Simulation summary

We ran HSE06 on Hf on La's site next to Si on La's site in hexagonal La2O3 (P-3m1) and found that its total magnetisation (charge state +2) is 0 μ_B.
When a substitutional Si impurity at the Ga site in CuGaSSe (I212121) is calculated with r2SCAN with HSE06 band edges, the transition level ε(0/+1) measured from the VBM is 1.72 eV and the transition level ε(0/+1) measured down from the CBM is 0.02 eV.